DFT results

Ca2 Hf1 N4 Ti1 (P2/m, No. 10) by DFT (r2SCAN) (remark: has imaginary modes; without LO-TO splitting) -> maximum zone-center phonon frequency (no LO-TO splitting) 674 cm⁻¹
Ge1 Ni2 Zn3 (Fd-3m, No. 227) by DFT (r2SCAN) (remark: without LO-TO splitting) -> maximum zone-center phonon frequency (no LO-TO splitting) 303 cm⁻¹
Cu1 Mg7 O8 (P4/mmm, No. 123) by DFT (r2SCAN) (remark: has imaginary modes; without LO-TO splitting) -> maximum zone-center phonon frequency (no LO-TO splitting) 620 cm⁻¹
Ca3 Pd2 (R-3, No. 148) by DFT (r2SCAN) (remark: without LO-TO splitting) -> maximum zone-center phonon frequency (no LO-TO splitting) 211 cm⁻¹
K4(CO3)2·3H2O (C2/c, No. 15) by r2SCAN+rVV10 (remark: without LO-TO splitting) -> maximum zone-center phonon frequency (no LO-TO splitting) 3353 cm⁻¹
K3AcBi2S6 (C2/m) by r2SCAN+rVV10 (remark: without LO-TO splitting) -> maximum zone-center phonon frequency (no LO-TO splitting) 257 cm⁻¹
Hf5 N8 Sc3 (R-3m, No. 166) by DFT (r2SCAN) (remark: without LO-TO splitting) -> maximum zone-center phonon frequency (no LO-TO splitting) 566 cm⁻¹
Ba1 O3 Pd1 Sr1 (C2/m, No. 12) by DFT (r2SCAN) (remark: without LO-TO splitting) -> maximum zone-center phonon frequency (no LO-TO splitting) 568 cm⁻¹
In(IO3)3 (R-3) by r2SCAN+rVV10 (remark: without LO-TO splitting) -> maximum zone-center phonon frequency (no LO-TO splitting) 841 cm⁻¹
tetragonal LaBiOS2 by r2SCAN+rVV10 (remark: has imaginary modes; without LO-TO splitting) -> maximum zone-center phonon frequency (no LO-TO splitting) 505 cm⁻¹
B1 F1 K1 O4 P1 (Cc, No. 9) by DFT (r2SCAN) (remark: without LO-TO splitting) -> maximum zone-center phonon frequency (no LO-TO splitting) 1293 cm⁻¹
Ba3 O9 Ti1 W1 Zn1 (P63mc, No. 186) by DFT (r2SCAN) (remark: without LO-TO splitting) -> maximum zone-center phonon frequency (no LO-TO splitting) 826 cm⁻¹
aluminium thiophosphate (I-4, No. 82) by DFT (r2SCAN) (remark: without LO-TO splitting) -> maximum zone-center phonon frequency (no LO-TO splitting) 547 cm⁻¹
C14 NbCo2 (P63/mmc) by DFT (r2SCAN) (remark: without LO-TO splitting) -> maximum zone-center phonon frequency (no LO-TO splitting) 336 cm⁻¹
lithium osmate (R-3c, No. 167) by DFT (r2SCAN) (remark: has imaginary modes; without LO-TO splitting) -> maximum zone-center phonon frequency (no LO-TO splitting) 781 cm⁻¹
Mn1 S3 V1 (P21/m, No. 11) by DFT (r2SCAN) (remark: without LO-TO splitting) -> maximum zone-center phonon frequency (no LO-TO splitting) 394 cm⁻¹